Computed values

- barium lanthanum germanide BaLaGe [Cmcm]: DFT-r2SCAN largest magnetic moment from the spin density integrated over an atomic sphere 0.12 μ_B, ΔE (lowest non-altermagnetic order minus lowest altermagnetic order) -0.9 meV per magnetic atom
- intermetallic Au2AgAl [P4/mmm]: DFT-r2SCAN N(EF) including spin-orbit coupling 0.25 per eV per atom